## thermal ALD cycle [RuCl2(CO)3]2/purge/Si2H6/purge for Ru growth on Ru(0001), doses: 10 Pa for 2 s then 100 Pa for 10 s, with 5 s purges
a mean-field microkinetic model on r2SCAN+rVV10//rev-vdW-DF2 (worse than guessing on published processes) results
remark: this model missed its lab check; the model has no sink for the precursor's carbon, so any that stays limits growth; some by-products' volatility is assumed; self-limited growth
net Ru growth per cycle (300 °C): 26 atoms/nm²

## thermal ALD of RuSi on Ru/Si-terminated CsCl-type RuSi(110) from Ru(dmbd)(CO)3, then Si2H6, doses: 10 Pa for 2 s then 100 Pa for 10 s, with 5 s purges, dmbd: 2,3-dimethylbutadiene
a mean-field microkinetic model on r2SCAN+rVV10//rev-vdW-DF2 (worse than guessing on published processes) results
remark: this model missed its lab check; growth from the precursor alone may be false; the model has no sink for the precursor's carbon, so any that stays limits growth; no growth of RuSi, with solid C favoured; that may be false, as this functional puts deposition too far uphill; not yet steady
net Ru growth per cycle (300 °C): 0.013 atoms/nm²
net Si growth per cycle (300 °C): 0.019 atoms/nm²